YInSe2 (R3m), neutral In-on-Se antisite (3-fold site), 28-atom cell by PBEsol → largest atomic spin magnetic moment 0.115 μB
SrCa5Se6 (C2/m, #12), As atom occupying a Se lattice site (site 1 of 2), 1 in every 18 substituted by DD-r²SCANH (remark: doubtful: differences from other cells or methods may come from unequal k-meshes, smearings or other settings) → largest atomic spin magnetic moment 0.583 μB
chalcopyrite zinc silicon phosphide (I-42d, #122), Pt atom occupying a Zn lattice site, x_Pt = 25% by OFR2 → largest atomic spin magnetic moment 0.000 μB
TiMnO4 (P21/c, #14) by r2SCAN → largest atomic spin magnetic moment 2.555 μB
europium diiodide (P21/c, #14) by r2SCAN → largest atomic spin magnetic moment 6.984 μB
BaMnP2O7 (P-1, #2) by r²SCAN+rVV10 → largest atomic spin magnetic moment 4.337 μB
KGdS2 (R-3m), (11-20) surface, 8.1 Å film by PBEsol → largest atomic spin magnetic moment 6.923 μB
MnSb4Se7 (C2/m, #12) by TASK (remark: not the ground state) → largest atomic spin magnetic moment 4.497 μB
Cd8AlZn15S24 (P3m1) by HSE06 (remark: doubtful) → largest atomic spin magnetic moment 0.000 μB
HfFe4Ge6 (I-42m, #121), (100) surface, slab thickness = 9.1 Å by r²SCAN+rVV10 → largest atomic spin magnetic moment 2.707 μB
CuZrI6 (C2, #5) by LDA (remark: doubtful: the moment doesn't fit the electron count, so bands are partly filled on this k-mesh) → largest atomic spin magnetic moment 0.237 μB
LiMnZrS4 (Imma, #74) by PBEsol → largest atomic spin magnetic moment 3.406 μB
KBaVF6 (P3m1, #156) by PBEsol → largest atomic spin magnetic moment 1.585 μB
Mn2CuAs2O8 (P-1, #2) by PBEsol+U → largest atomic spin magnetic moment 4.616 μB
UNCl (P4/nmm), (100) surface, 3.8 Å film by HSE06 → largest atomic spin magnetic moment 1.598 μB
Cs2LiFeCl6 (Fm-3m, #225), (110) surface, slab thickness = 10.6 Å by r²SCAN+rVV10 (remark: not the ground state) → largest atomic spin magnetic moment 4.058 μB